Computed values

Calculations on a film of P$\bar{1}$ HfZrO$_{4}$(001) [baddeleyite (001)] on P4$_{2}$/mnm RuIn$_{3}$(100) with r2SCAN+rVV10 with HSE06 band edges yield a ΔE$_{v}$ (film relative to the substrate) of -4.08 eV and a ΔE$_{c}$ (film relative to the substrate) of 0.730 eV.
Calculations on Fdd2 PtF$_{4}$(100) on C2/c SrGa$_{4}$O$_{7}$(100), lattice match 2 with r2SCAN+rVV10 yield an ideal work of separation (W$_{sep}$) of 1.25 J m-2, a shortest nearest-neighbor distance across the interface of 1.96 Å and an interface dipole potential step ΔV of 4.04 eV.
Calculations on Im$\bar{3}$m Nb(111) on P6$_{3}$/mmc SrIn$_{2}$P$_{2}$(0001) with r2SCAN+rVV10 yield a shortest nearest-neighbor distance across the interface of 2.77 Å and an interface dipole potential step ΔV of -0.286 eV.
Calculations on P6222 NbSi2(0001) on P21/c As2S3(010) with r2SCAN+rVV10 with HSE06 band edges (remark: this method failed a lab check: a barrier's change between two metals on one substrate) yield an n-type Schottky barrier of 1.45 eV and a p-type Schottky barrier of 1.26 eV.
Calculations on P212121 GeF2(011) on R-3c GaBO3(10-11) with r2SCAN+rVV10 with HSE06 band edges yield a ΔE$_{v}$ (film relative to the substrate) of 1.25 eV and a ΔE$_{c}$ (film relative to the substrate) of 0.0882 eV.
With r2SCAN+rVV10, we obtain for Fd$\bar{3}$m PrMg$_{2}$(100) on Fm$\bar{3}$m SnF$_{3}$(100) (remark: this method failed a lab check: work of separation) an ideal work of separation (W$_{sep}$) of 5.65 J m-2.
Calculations on a film of P4/nmm LaSF(001) on Fm$\bar{3}$m MgO(100) with r2SCAN+rVV10 with HSE06 band edges yield a ΔE$_{v}$ (film relative to the substrate) of -0.459 eV and a ΔE$_{c}$ (film relative to the substrate) of -4.80 eV.
Calculations on Fm$\bar{3}$m Ni(100) on Pnma Ca$_{2}$Si(001) with r2SCAN+rVV10 (remark: this method failed a lab check: work of separation) yield an ideal work of separation (W$_{sep}$) of 2.72 J m-2.
With r2SCAN meta-GGA, we obtain for monoclinic As$_{2}$BaP [C2/m] a calculated bandgap energy of 0.7 eV.
Calculations on the R$\bar{3}$m Bi(0001)/Fm$\bar{3}$m LaN(100) interface with r2SCAN+rVV10 with HSE06 band edges (remark: this method failed a lab check: a barrier's change between two metals on one substrate) yield an n-type Schottky barrier of -0.178 eV and a p-type Schottky barrier of 0.820 eV.
With r2SCAN+rVV10 with HSE06 band edges, we obtain for a film of Fddd Ag$_{2}$SO$_{4}$(111) on P$\bar{3}$m1 AgScSe$_{2}$(0001) a ΔE$_{v}$ (film relative to the substrate) of -1.40 eV and a ΔE$_{c}$ (film relative to the substrate) of 0.412 eV.
With r2SCAN+rVV10, we obtain for Fm$\bar{3}$m Au(111) on C2/c MgGeO$_{3}$(110) (remark: this method failed a lab check: work of separation) an ideal work of separation (W$_{sep}$) of 0.639 J m-2.
With r2SCAN meta-GGA, we obtain for Au3In2 [P-3m1] a heat of formation of -0.2 eV/atom.
Calculations on P4/mmm MnPt(110) on Pm$\bar{3}$m MgPd(110) with r2SCAN+rVV10 yield an ideal work of separation (W$_{sep}$) of 2.90 J m-2, a shortest nearest-neighbor distance across the interface of 2.56 Å and a contact potential difference of 0.526 eV.
With r2SCAN+rVV10, we obtain for I4/mmm Ca$_{4}$Bi$_{2}$O(001) on Pm$\bar{3}$m Ca$_{3}$SnO(100) an ideal work of separation (W$_{sep}$) of 0.849 J m-2, a shortest nearest-neighbor distance across the interface of 2.20 Å and an interface dipole potential step ΔV of 0.425 eV.
With r2SCAN+rVV10 with HSE06 band edges, we obtain for a film of Pnma GeSe(100) on P6$_{3}$/mmc WSe$_{2}$(0001), lattice match 2 a ΔE$_{v}$ (film relative to the substrate) of 0.225 eV and a ΔE$_{c}$ (film relative to the substrate) of 0.141 eV.